First-principles data

a single Se atom adsorbed on a suspended 2H-MoSe$_{2}$ monolayer was studied in HSE06 (remark: such sites, shapes and spins missed their lab check), where its net spin magnetic moment (q = 0) equals 0.0 μ_B and its net spin magnetic moment (q = -1) equals 1 μ_B.